We ran r²SCAN+rVV10 on SrCa₃Ni (P1̄, No. 2) and found that its (ρλ)_max (worst transport axis) is 34.2 ×10⁻¹⁶ Ω m² and its transport spin polarisation is -1 %. We ran DFT-r2SCAN on Sr₂MgAu₃Sn₄ (P4̄m2, No. 115) and found that its (ρλ)_max (worst transport axis) is 28.7 ×10⁻¹⁶ Ω m². When Ti₄HgGaN₂ (P6̄m2, No. 187) is calculated with DFT-r2SCAN, the (ρλ)_max (worst transport axis) is 49.0 ×10⁻¹⁶ Ω m². When Ca6PdSi2 (P-62m) is calculated with DFT-r2SCAN, the (ρλ)_max (worst transport axis) is 49.4 ×10⁻¹⁶ Ω m² and the transport spin polarisation is 21 %. We ran DFT-r2SCAN on ZrTi₄Pd₅ (P4/mmm, No. 123) and found that its (ρλ)_max (worst transport axis) is 14.0 ×10⁻¹⁶ Ω m². We ran DFT-r2SCAN on La2IrSi3 (P6/mmm) and found that its (ρλ)_max (worst transport axis) is 34.2 ×10⁻¹⁶ Ω m². We ran DFT-r2SCAN on SrPt₃Ga₆ (P2₁/m, No. 11) and found that its (ρλ)_max (worst transport axis) is 33.1 ×10⁻¹⁶ Ω m². When Sc₃Mg₂Co (Cmmm, No. 65) is calculated with DFT-r2SCAN, the (ρλ)_max (worst transport axis) is 21.7 ×10⁻¹⁶ Ω m². When Pd₂Ag₂Zn (I4/mmm, No. 139) is calculated with DFT-r2SCAN, the (ρλ)_max (worst transport axis) is 11.6 ×10⁻¹⁶ Ω m². When BaCu₂Al₃ (Cmcm, No. 63) is calculated with DFT-r2SCAN, the (ρλ)_max (worst transport axis) is 70.9 ×10⁻¹⁶ Ω m². We ran DFT-r2SCAN on Pd₈Si₂Sb (C2/m, No. 12) and found that its (ρλ)_max (worst transport axis) is 16.2 ×10⁻¹⁶ Ω m². We ran DFT-r2SCAN on Ba2Au7Al12 (P-6) and found that its (ρλ)_max (worst transport axis) is 40.6 ×10⁻¹⁶ Ω m².